## Ga2TeS2 in I41md
r²SCAN+rVV10 results
average on-site IFC (Ga): 169 N/m
average on-site IFC (Te): 103 N/m
average on-site IFC (S): 157 N/m

## BaGd2O4 in Fd-3m
r2SCAN meta-GGA results
average on-site IFC (Ba): 121 N/m
average on-site IFC (Gd): 210 N/m
average on-site IFC (O): 127 N/m